compound & system & functional & force pulling the departing fragment back (at 16.07 fs) [eV/Å] & force pulling the departing fragment back (at 35.16 fs) [eV/Å] & force pulling the departing fragment back (at 57.25 fs) [eV/Å] & force pulling the departing fragment back (at 86.79 fs) [eV/Å] & force pulling the departing fragment back (at 119.79 fs) [eV/Å] & force pulling the departing fragment back (at 140.79 fs) [eV/Å] \\
\hline
reconstructed, initially unterminated m-HfO₂(001) with S substituting for O (8.5 per nm²) & recoil ejection of HfS4 from the surface, kick along the outward normal to the group HfS4 as a whole with ligands that it shared with its neighbours, which has 2 Hf-O and 7 S-Hf bonds to the surface and whose Hf lies 1.38 Å below the highest atom, 1.06 nm² cell at 0 K, one trajectory after a recoil of 17.59 eV, the departing fragment being the kicked atoms with any ligands that hung on them, less any that have broken away & r2SCAN molecular dynamics & 9.27 & 8.92 & 6.66 & 0.67 & 4.81 & 3.92 \\